First-principles data

HfTiSe2Te2 (P3m1, trigonal), -1% equibiaxial strain in (0001) by PBE+D3(BJ) → mean density of states in a window of roughly ±0.2 eV centred on E_F 0.358 states/eV per atom, E_strained − E_unstrained 1.973 meV atom⁻¹, average in-plane stress (σ_xx + σ_yy)/2 (tensile > 0) -1.123 GPa